Simulation summary

Formula & System & Theory & Remark & ¹⁷O quadrupolar coupling constant C_Q [MHz] \\
\hline
a-InGaZnO$_4$ obtained at a quenching rate of 270 K ps⁻¹ & O atom (bonded to 3 In and 1 Zn; 2.92 Å from the defect) at an O vacancy (charge 0; the missing O was bonded to 2 In and 2 Zn; nearest metals In at 1.4 Å, Zn at 2.0 Å, Zn at 2.0 Å, Zn at 3.3 Å and Ga at 3.3 Å) & HSE06 on r²SCAN geometries & such values missed their lab check; a learned potential made the glass; the structure isn't a minimum in HSE06; includes a lasting rearrangement of the glass & -2.91 \\